Calculated properties

formula; system; theory; remark; out-of-plane IR intensity per cell [km/mol]
hydroxylated α-cristobalite SiO₂(101) (single silanols, 4.9 OH/nm²); "band of the O-C stretch of CH bonded to two C and O (mixed with the rock of CH3 bonded to C; the higher in wavenumber of 2 such; one mode per cell) at the reacting site after the step O-SiMe3* + [AlMe2(OiPr)]2 → O-Al2Me3(OiPr)2* + SiMe4 (earlier: SiMe3(NMe2) binds at O-H and loses NMe2 as HNMe2), cell covering 1.6 square nanometres"; r²SCAN+rVV10; "not checked against measurements; the product may have lower forms"; 8.9